DD-r²SCAN run on silicon, Co_i–Zn_Si, charge-state-specific ground-state geometry (remark: the spin is unsure) finished: lowest eigenvalue of the elastic dipole tensor in charge state 0 (positive for lattice expansion) = -2.8 eV, middle principal value of the elastic dipole tensor Pij at q = 0 (positive = expands the crystal) = 3.4 eV, largest principal value of the elastic dipole tensor in charge state 0 (positive for lattice expansion) = 6.6 eV